[r²SCAN] 4H-carborundum, Cl_C, minimum-energy configuration at every charge state (remark: not checked against measurements): lowest principal value of the elastic dipole (positive if it expands the crystal) (charge +3, Fermi level at the valence band top) = 5.0 eV, middle principal value of the elastic dipole (positive if it expands the crystal) (charge +3, Fermi level at the valence band top) = 19.9 eV, highest principal value of the elastic dipole (positive if it expands the crystal) (charge +3, Fermi level at the valence band top) = 19.9 eV
[DD-r2SCAN] HfO2 (space group Pca21), interstitial H next to interstitial O, in its lowest form at each charge (remark: not checked against measurements): lowest principal value of the elastic dipole (positive if it expands the crystal) (charge +1, Fermi level at the valence band top) = 3.6 eV, middle principal value of the elastic dipole (positive if it expands the crystal) (charge +1, Fermi level at the valence band top) = 10.6 eV, highest principal value of the elastic dipole (positive if it expands the crystal) (charge +1, Fermi level at the valence band top) = 20.3 eV